Computed values

1. L12 PdCu$_{3}$ (space group Pm$\bar{3}$m, no. 221), Y$_{\mathrm{Pd}}$ defect, 1 in 8: PBEsol ΔE$_{sub}$ 0.68 eV
2. MgLa2MoO6 (space group R-3), neutral Mg-on-La antisite, 30-atom cell: r²SCAN+D3(BJ)-ATM D(E) averaged from about 0.4 eV below to about 0.4 eV above E$_{F}$ 0.228 states/eV per atom, spin polarisation near the Fermi level 99.89 %, total magnetization of the cell 5 μB, largest local spin magnetic moment μ$_{spin}$ 1.013 μB
3. ScPdGa4 (space group P21/m), Pb substituting for Ga (10-fold site), 1 in 16: PBEsol D(E) averaged from about 0.4 eV below to about 0.4 eV above E$_{F}$ 0.336 states/eV per atom
4. NaScSn$_{2}$O$_{6}$ (space group R3, no. 146): r2SCAN lattice parameter a 5.430 Å, unit cell dimension c 14.19 Å, ρ$_{calc}$ 5.517 g/cc, average nearest-neighbour interatomic distance 2.070 Å, average distance from Sn to its 3 nearest neighbors 2.043 Å
5. Zr$_{2}$BN (space group Cmcm, no. 63), (100) slab, 8.3 Å film: HISS E$_{vac}$ − E$_{F}$ 3.56 eV
6. MgSn$_{3}$Zn$_{2}$O$_{6}$ (space group Pmm2, no. 25), neutral Sn$_{\mathrm{i}}$ defect, 24-atom cell, from the pure elements: vdW-DF-cx (remark: doubtful: it includes the strain energy of another functional's geometry) defect formation energy 3.57 eV
7. ScIr$_{2}$In (space group P4/mmm, no. 123), neutral v$_{\mathrm{Sc}}$ defect, 32-atom cell, from the pure elements: r2SCAN defect formation energy 4.97 eV
8. BaScAuS$_{3}$ (space group P2$_{1}$/m, no. 11), (010) slab, 5.9 Å film: LDA theoretical band gap 1.06 eV
9. Zr$_{2}$Zn$_{3}$Ga$_{3}$ (space group Pmmm, no. 47), neutral v$_{\mathrm{Ga}}$ defect (next to 2 Ga, 6 Zn and 4 Zr), 32-atom cell: OFR2 D(E) averaged from about 0.4 eV below to about 0.4 eV above E$_{F}$ 0.334 states/eV per atom
10. SrPt$_{3}$Si$_{2}$ (space group P6/mmm, no. 191), In$_{\mathrm{Si}}$ defect, 1 in 12: PBEsol D(E) averaged from about 0.4 eV below to about 0.4 eV above E$_{F}$ 0.474 states/eV per atom
11. Y2CrAgC (space group P4/mmm), Zr substituting for Y, 1 in 12: MS1 (remark: doubtful: it includes the strain energy of another functional's geometry) ΔE$_{sub}$ 0.30 eV
12. Ag2Au2GeSb3 (space group P4/mmm): PBEsol (remark: doubtful: the cell and its end members may not have kept one structure) energy of mixing ΔE$_{mix}$ (reference states: Au$_{4}$GeSb$_{3}$ and Ag$_{4}$GeSb$_{3}$, both in space group Pm$\bar{3}$m) 3.718 meV atom⁻¹
13. Mg$_{5}$Pt$_{3}$ (space group I4/mcm, no. 140), (101) slab, 11.7 Å film: r²SCAN+SOC (remark: doubtful: it includes the strain energy of another functional's geometry) surface energy γ 1.13 J m-2
14. IrAgBi$_{2}$O$_{8}$ (space group P2/m, no. 10), neutral v$_{\mathrm{O}}$ defect (site 2 of 3), 24-atom cell: PBEsol D(E) averaged from about 0.4 eV below to about 0.4 eV above E$_{F}$ 0.476 states/eV per atom
15. Cd3Hg2Te5 (space group Imm2), (100) surface, 9.2 Å film: vdW-DF3-opt2 (remark: doubtful: it includes the strain energy of another functional's geometry) surface energy γ 0.29 J m-2
16. IrRh3 (space group Pm-3m), (111) surface, 8.8 Å film: optB88-vdW E$_{vac}$ − E$_{F}$ 5.38 eV
17. melilite-type dicalcium magnesium disilicate, Cu$_{\mathrm{Mg}}$ defect, 1 in 4: r2SCAN ΔE$_{sub}$ 5.07 eV
18. Be$_{12}$Nb (space group I4/mmm, no. 139), neutral v$_{\mathrm{Be}}$ defect (12-fold site), 52-atom cell: r2SCAN D(E) averaged from about 0.4 eV below to about 0.4 eV above E$_{F}$ 0.188 states/eV per atom
19. Tl$_{2}$HgGeTe$_{4}$ (space group I$\bar{4}$2m, no. 121), (100) slab, 12.5 Å film: HSE06 surface energy γ 0.12 J m-2
20. Fe$_{2}$CoPdNi$_{2}$ (space group C2/m, no. 12): PBEsol magnetic moment 1.41 μ_B/atom
21. YRu$_{4}$As$_{12}$ (space group Im$\bar{3}$, no. 204): PBEsol ΔE$_{f}$ -0.45 eV per atom
22. Au$_{12}$Zn$_{3}$Cu (space group Im$\bar{3}$m, no. 229): PET-OMat-S (machine-learned potential) transverse elastic wave velocity in the polycrystal 1.084 km/s, Debye temperature Θ$_{D}$ from the average sound velocity 142.7 K
23. Ta$_{5}$Mo$_{4}$Ni (space group P4/mmm, no. 123): EAM (force field) C44 90.47 GPa, Hill-averaged Poisson ratio 0.328, polycrystalline longitudinal elastic wave velocity v$_{l}$ 4.721 km/s, transverse elastic wave velocity in the polycrystal 2.390 km/s, Debye temperature Θ$_{D}$ from the average sound velocity 314.9 K
24. Ag$_{2}$InSbSe$_{4}$ (space group Aem2, no. 39): r²SCANh theoretical band gap 1.93 eV
25. manganese tungstate (space group P2/c, no. 13), neutral v$_{\mathrm{O}}$ defect (next to 1 Mn and 2 W), 24-atom cell: r2SCAN mean radial displacement of the defect's first coordination shell (positive outward) 0.005 Å, largest displacement magnitude among host-lattice atoms 0.135 Å
26. RhCo (space group P2/m), (001) surface, 6.3 Å film: PBEsol D(E) averaged from about 0.2 eV below to about 0.2 eV above E$_{F}$ 1.510 states/eV per atom, spin polarisation near the Fermi level -19.19 %, largest local spin magnetic moment μ$_{spin}$ 1.878 μB
27. ordered Ga$_{0.125}$Al$_{0.875}$N (space group Fmm2, no. 42), neutral v$_{\mathrm{N}}$ defect (site 2 of 5), 64-atom cell: LDA total magnetization of the cell 1 μB, largest local spin magnetic moment μ$_{spin}$ 0.306 μB
28. Sn$_{3}$Ge$_{4}$Se$_{2}$Te$_{5}$ (space group Cm, no. 8), S$_{\mathrm{Te}}$ defect (site 4 of 5), 6.67% S: HSE06 theoretical maximum gap around the Fermi energy 0.328 eV, theoretical occupied-unoccupied gap 0.328 eV
29. NaAlSi (space group P4/nmm, no. 129), (100) slab, 12.3 Å film: PBEsol D(E) averaged from about 0.2 eV below to about 0.2 eV above E$_{F}$ 0.108 states/eV per atom
30. CaPd$_{2}$Sn (space group P6$_{3}$/mmc, no. 194): vdW-DF-C09 (remark: doubtful: it includes the strain energy of another functional's geometry) ΔE$_{f}$ -0.73 eV per atom
31. CaRuAsF (space group P4/nmm), (100) surface, 6.0 Å film: rev-vdW-DF2 (remark: doubtful: it includes the strain energy of another functional's geometry) surface energy γ 1.42 J m-2
32. K2TeBr4I2 (space group C2/m), neutral I-on-Te antisite, 36-atom cell: DD-PBE0 theoretical maximum gap around the Fermi energy 1.695 eV, theoretical occupied-unoccupied gap 1.695 eV, total magnetization of the cell 1 μB, largest local spin magnetic moment μ$_{spin}$ 0.329 μB